Simulation summary

Within HSE06-D3(BJ)//r2SCAN+rVV10, the reaction SiH2Cl2(g) → SiH2Cl* + Cl* (dissociative adsorption; SiH2Cl goes to the Si atom and Cl to the Ga atom) at the two atoms of one dimer (bare Si and bare Ga) on otherwise H-passivated Si(001)-2×1 surface (2.36 nm² cell) (remark: r2SCAN+rVV10 missed its lab check on barriers) is found to have an activation barrier (from the adsorbed state) of 0.46 eV, a transition-state energy (relative to the separated reactants) of -0.13 eV, a reverse barrier of 1.07 eV and an overall barrier (largest rise from any state to a later one) of 0.46 eV.

Within r2SCAN+rVV10, the etch step *W + *OH + HF(g) → *W-F + H2O(g) (HF turning OH into H2O; once the site has reacted with 1 HF) on W(110), with half a layer of O in threefold hollows (2×1) (1.13 nm² cell) (remark: not checked against measurements) is found to have an activation barrier (from the adsorbed state) of 0.33 eV, a transition-state energy (relative to the separated reactants) of -0.28 eV and a reverse barrier (from the adsorbed products) of 0.48 eV.

Within optB88-vdW//r2SCAN+rVV10, the reaction Mo(CO)6 → Mo(CO)5* + CO on amorphous SiO2 with 4.1 OH per nm² (1.45 nm² cell) (remark: r2SCAN+rVV10 missed its lab check on barriers; one patch of a glass that a learned potential made; the slab has a lower form) is found to have an activation barrier (from the adsorbed state) of 1.09 eV and a transition-state energy (relative to the separated reactants) of 0.14 eV.

The ligand transfer F* + Hhfac → hfac* + HF, which hands hfac to a top La atom (originally bonded to 9 F) on LaF3(0001) (1.33 nm² cell) was studied in r2SCAN+rVV10 (remark: this method missed its lab check on barriers; the barrier may be largely the molecule's release from another site; the saddle may be that of another motion), where its activation barrier (from the adsorbed state) equals 0.82 eV, its transition-state energy (relative to the separated reactants) equals -0.42 eV and its reverse barrier (from the adsorbed products) equals 0.01 eV.

Within rev-vdW-DF2//r2SCAN+rVV10, the reaction AsH3(g) → AsH2* + H* (dissociative adsorption) at the two atoms of one dimer (bare Si and bare Si) on clean Si(001)-(2×1) surface (2.36 nm² cell) (remark: r2SCAN+rVV10 missed its lab check on barriers) is found to have an activation barrier (from the adsorbed state) of 0.56 eV, a transition-state energy (relative to the separated reactants) of -0.30 eV and a reverse barrier of 1.99 eV.

Within RPBE//r2SCAN+rVV10, the reaction WF6 → WF5* + F* on pristine Co(0001) (0.84 nm² cell) (remark: r2SCAN+rVV10 missed its lab check on barriers; a higher saddle may lie on the way) is found to have an activation barrier (from the adsorbed state) of -0.02 eV and a transition-state energy (relative to the separated reactants) of 1.47 eV.

The reaction Hthd → thd* + H* (by O-H scission, opening one of the surface's Si-N bonds; Hthd = 2,2,6,6-tetramethyl-3,5-heptanedione (enol)) on amorphous Si$_{3}$N$_{4}$ with 4.3×10¹⁴ cm⁻² NH$_{2}$ and 4.3×10¹⁴ cm⁻² NH (2.33 nm² cell) was studied in HSE06-D3(BJ)//r2SCAN+rVV10 (remark: r2SCAN+rVV10 missed its lab check on barriers; its edge-sharing tetrahedra may be unusually reactive; one patch of a glass that a learned potential made; the slab has a lower form), where its activation barrier (from the adsorbed state) equals 0.53 eV and its transition-state energy (relative to the separated reactants) equals -0.35 eV.

Within optB88-vdW//r2SCAN+rVV10, the reaction O-H* + MoOF4 → O-MoF4(OH)* on amorphous MoO$_{3}$ surface bearing 4.1 OH groups per square nanometer, a model of the native oxide on Mo metal (1.46 nm² cell) (remark: r2SCAN+rVV10 missed its lab check on barriers; from a constrained structure, not a true saddle; one patch of a glass that a learned potential made) is found to have an activation barrier (from the adsorbed state) of 0.85 eV and a transition-state energy (relative to the separated reactants) of -0.15 eV.

The reaction Br* + H* → HBr(g) (recombinative desorption) at two bonded surface atoms (Si-Br and C-H) on 4H-SiC(11$\bar{2}$0) with all other sites capped by H (1.07 nm² cell) was studied in rev-vdW-DF2//r2SCAN+rVV10 (remark: r2SCAN+rVV10 missed its lab check on barriers; the saddle may be that of another motion), where its activation barrier equals 3.51 eV, its reverse barrier (from the adsorbed products) equals 0.06 eV and its overall barrier (largest rise from any state to a later one, desorption included) equals 3.78 eV.

The etch step XeF2(g) → 2 F (each on 1 Si) + Xe (on 1 Ni) (XeF2 breaking its Xe-F bond) on uncovered (010) face of NiSi in the Pnma axis convention where b is the smallest lattice constant (1.13 nm² cell) was studied in r2SCAN+rVV10 (remark: not checked against measurements; no saddle was found; the surface is metastable, as it has a lower form), where its activation barrier (from the start of the path) equals 0.00 eV.

The reaction Al (second layer) + Ge (top layer) → Al (top layer) + Ge (second layer) (direct exchange between the top two layers; the two bonded atoms swap places directly, with no adatom or vacancy to help) on clean Si(001)-(2×1) with its surface layer replaced by Ge (2.36 nm² cell) was studied in HSE06-D3(BJ)//r2SCAN+rVV10 (remark: not checked against measurements; its electronic state is in doubt), where its activation barrier (from an intermediate) equals 1.27 eV and its reverse barrier equals 1.53 eV.

The reaction Si-CH3 + H2 → Si-H + CH4 of one molecule with one Si-CH3 bond in p-OSG (SiCOH) with 2 CH3 per 3 Si (cell composition Si$_{27}$C$_{18}$O$_{45}$H$_{54}$) (at the bond with the lowest transition state found) was studied in PBE0-D3(BJ) on r2SCAN+rVV10 geometries (remark: barely checked against measurements; the glass is a bond-switching model; probably about 0.2 eV too low, to judge by coupled cluster on molecules), where its activation barrier (from the molecule's lowest state beside the bond) equals 3.01 eV.

The reaction [C2H3O2]* + MoF6 → F* + [C2H3O2]MoF5* at a full inhibitor layer of acetic acid (bound by AcOH → C2H3O2* + ½ H2; 5.6 per nm²) on TiN(100) (clean surface) (1.78 nm² cell) was studied in rev-vdW-DF2//r2SCAN+rVV10 (remark: not checked against measurements; from a constrained structure, not a true saddle; its electronic state is in doubt; the adsorbed precursor is ionized, so this holds only at about one per cell), where its activation barrier (from the adsorbed state) equals 0.97 eV.

The reaction H2(g) → H* + H* (dissociative adsorption) at the two atoms of one dimer (bare As and bare As) on clean GaAs(001)-c(4×4)β (the dimer is the middle one of its block, 1.28 nm² cell) was studied in rev-vdW-DF2//r2SCAN+rVV10 (remark: r2SCAN+rVV10 missed its lab check on barriers), where its activation barrier (from the adsorbed state) equals 2.09 eV, its transition-state energy (relative to the separated reactants) equals 2.06 eV and its overall barrier (largest rise from any state to a later one) equals 2.09 eV.

The reaction H* + H* → H2(g) (recombinative desorption) at two bonded surface atoms (Ga-H and N-H) on otherwise clean (11$\bar{2}$0)-oriented GaN surface (1.14 nm² cell) was studied in HSE06-D3(BJ)//r2SCAN+rVV10 (remark: r2SCAN+rVV10 missed its lab check on barriers), where its activation barrier equals 2.14 eV and its reverse barrier (from the adsorbed products) equals 1.02 eV.

The reaction GeH4(g) → GeH3* + H* (dissociative adsorption; GeH3 goes to the Ge atom and H to the Si atom) at the two atoms of one dimer (bare Si and bare Ge) on clean 2×1 surface of pseudomorphic Si$_{0.75}$Ge$_{0.25}$(001) with the Si in-plane lattice parameter (in-plane strain −1.0%) (2.36 nm² cell) was studied in r2SCAN+rVV10 (remark: this method missed its lab check on barriers; one random arrangement of the alloy; other bonds change too), where its activation barrier (from the adsorbed state) equals 0.42 eV, its transition-state energy (relative to the separated reactants) equals -0.07 eV and its overall barrier (largest rise from any state to a later one) equals 0.42 eV.

Within HSE06-D3(BJ)//r2SCAN+rVV10, the reaction CH(CH3)2* → H* + C3H6(g) (β-hydride elimination; the group's β H atom goes to a surface Ge atom that is two bonds from its site) at the two atoms of one dimer (Ge-CH(CH3)2 and Ge-H) on otherwise clean Si(001)-2×1, with its top layer of Ge (2.36 nm² cell) (remark: not checked against measurements; a spin crossing wasn't calculated; a state with two lone dangling bonds may have a lower, spin-polarized form) is found to have an activation barrier of 1.92 eV, a reverse barrier (from the adsorbed products) of 0.76 eV and an overall barrier (largest rise from any state to a later one, desorption included) of 2.04 eV.

The reaction O-H* + Ru(acac)2(CO)2 → O-Ru(acac)(CO)2* + Hacac (Ru(acac)2(CO)2 = bis(acetylacetonato)dicarbonylruthenium) on amorphous Ta2O5 with 4.7 OH per nm² (1.27 nm² cell) was studied in HSE06-D3(BJ)//r2SCAN+rVV10 (remark: r2SCAN+rVV10 missed its lab check on barriers; crowded by its periodic images; one patch of a glass that a learned potential made; the saddle may be that of another motion; the slab has a lower form), where its activation barrier (from the adsorbed state) equals 1.29 eV and its transition-state energy (relative to the separated reactants) equals -0.61 eV.

The etch step *Mo + *Cl → MoCl(g) (the Mo is an adatom, and takes Cl from the terrace) on Mo(110) with a terrace Cl coverage of 0.9 nm⁻² (1.12 nm² cell) was studied in r2SCAN+rVV10 (remark: not checked against measurements; a higher saddle may lie on the way), where its activation barrier equals 0.61 eV and its reverse barrier (from the adsorbed products) equals 0.11 eV.

The reaction P=O + H2O → P(OH)-OH of one molecule with one P=O bond in borophosphosilicate glass (BPSG) with 3 B and 2 P atoms per 14 Si atoms (Si$_{28}$B$_{6}$P$_{4}$O$_{75}$ cell) (at one 1.46 Å bond picked for a low product, with the attacked P bonded to 4 O, and the double bond's O to 1 P) was studied in PBE0-D3(BJ) on r2SCAN+rVV10 geometries (remark: barely checked against measurements; the glass is a bond-switching model; other bonds change too; probably about 0.2 eV too low, to judge by coupled cluster on molecules; includes the molecule's move from another atom, where it may react more easily), where its activation barrier (from the molecule's lowest state beside the bond) equals 2.53 eV.

The reaction O-AlMeCl* + H2O → O-AlCl(OH)* + CH4 (co-reactant's ligand exchange; following O-H* + AlMe2Cl → O-AlMeCl* + CH4; the grafted Al is bonded to one O and two OH of the surface) on hydroxylated α-Al$_{2}$O$_{3}$(0001) surface (15.3 bridging OH nm⁻²) (1.37 nm² cell) was studied in ωB97M-V//r2SCAN+rVV10 (remark: r2SCAN+rVV10 missed its lab check on barriers), where its activation barrier (from the adsorbed state) equals 0.74 eV, its transition-state energy (relative to the separated reactants) equals 0.12 eV and its reverse barrier (from the adsorbed products) equals 2.15 eV.

The reaction In-O + H2O → In-OH + H-O of one molecule with one In-O bond in a-In$_{2}$O$_{3}$ (at one 2.23 Å bond picked as typical, with the attacked In bonded to 6 O, and the leaving O to 4 In at angles of 101°, 103° and 114° to the bond) was studied in r2SCAN on r2SCAN+rVV10 geometries (remark: barely checked against measurements; a learned potential made the glass; other bonds change too; probably about 0.2 eV too low, to judge by coupled cluster on molecules; the search is unsure in glasses with a metal; includes the molecule's move from another atom, where it may react more easily), where its activation barrier (from the molecule's lowest state beside the bond) equals 1.32 eV.

Within r2SCAN+rVV10, the reaction Ti-O + H2O → Ti-OH + H-O of one molecule with one Ti-O bond in a-SrTiO$_{3}$ (at one 1.83 Å bond picked as typical, with the attacked Ti bonded to 5 O, and the leaving O to 2 Ti and 2 Sr at angles of 90°, 94° and 129° to the bond) (remark: barely checked against measurements; a learned potential made the glass; other bonds change too; probably about 0.2 eV too low, to judge by coupled cluster on molecules; the search is unsure in glasses with a metal; includes the molecule's move from another atom, where it may react more easily; the attacked bond doesn't fully break) is found to have an activation barrier (from the molecule's lowest state beside the bond) of 0.97 eV.

Within RPBE//r2SCAN+rVV10, the etch step (*Ge)2GeF2 + HF(g) + H2O(g) → (*Ge)GeF3 + *GeH + H2O(g) (HF breaking the Ge-Ge back bond, with H2O as the proton's relay; once the site has reacted with 1 HF) on Ge(100)-(2×1), with one H on each dimer atom (1.28 nm² cell) (remark: r2SCAN+rVV10 missed its lab check on barriers; a lower path may exist) is found to have an activation barrier (from the adsorbed state) of 1.70 eV, a transition-state energy (relative to the separated reactants) of 1.41 eV and a reverse barrier (from the adsorbed products) of 1.14 eV.

Within r2SCAN+rVV10, the reaction O-H* + HfCp(NMe2)3 → O-Hf(C5H5)(NMe2)2* + HNMe2 (first ligand exchange) on hydroxylated monoclinic ZrO2(001), with 7.5 bridging OH per nm² (1.07 nm² cell) (remark: this method missed its lab check on barriers; crowded by its periodic images) is found to have an activation barrier (from the adsorbed state) of 0.22 eV, a transition-state energy (relative to the separated reactants) of -1.15 eV and a reverse barrier (from the adsorbed products) of 0.48 eV.

Within HSE06-D3(BJ)//r2SCAN+rVV10, the reaction C2H5* → H* + C2H4(g) (β-hydride elimination; the group's β H atom goes to a surface As atom that is bonded to its site) at two bonded surface atoms (Al-C2H5 and bare As) on otherwise clean (110)-oriented AlAs surface (1.36 nm² cell) (remark: not checked against measurements) is found to have an activation barrier of 1.42 eV, a reverse barrier (from the adsorbed products) of 0.43 eV and an overall barrier (largest rise from any state to a later one, desorption included) of 1.87 eV.

The ligand transfer F* + HCl → Cl* + HF, which hands Cl to a top Al atom (originally bonded to 5 F) on amorphous AlF$_{3}$ (1.39 nm² cell) was studied in r2SCAN+rVV10 (remark: this method missed its lab check on barriers; a higher saddle may lie on the way; one site of one small amorphous model; the barrier may be largely the molecule's release from another site), where its activation barrier (from the adsorbed state) equals 0.95 eV, its transition-state energy (relative to the separated reactants) equals 0.11 eV, its reverse barrier (from the adsorbed products) equals 0.07 eV and its overall barrier (largest rise from any state to a later one, desorption included) equals 1.17 eV.

The reaction CH3O3S* + H2 → MeSO3H + H* at a full inhibitor layer of methanesulfonic acid (bound by MeSO3H → CH3SO3* + ½ H2; 5.7 per nm²) on pristine Ru(0001) (1.57 nm² cell) was studied in rev-vdW-DF2//r2SCAN+rVV10 (remark: r2SCAN+rVV10 missed its lab check on layers' densities and losses; a higher saddle may lie on the way; the reference surface relaxed to a lower form), where its activation barrier (from the adsorbed state) equals 1.43 eV and its transition-state energy (relative to the separated reactants) equals 0.82 eV.

The reaction aniline → NHPh* + H* (by N-H scission) on amorphous InGaZnO$_{4}$ surface with an OH density of 6.9 nm⁻² (1.16 nm² cell) was studied in ωB97M-V//r2SCAN+rVV10 (remark: r2SCAN+rVV10 missed its lab check on barriers; one patch of a glass that a learned potential made; the slab has a lower form), where its activation barrier (from the adsorbed state) equals 0.58 eV and its transition-state energy (relative to the separated reactants) equals -0.70 eV.